Crystal; Symmetry; Method; Quadrupole coupling size (Al) [MHz]; Highest NQR line (Al) [MHz]
ScIrAl; P-62m; DFT (r2SCAN); 3.22; 0.880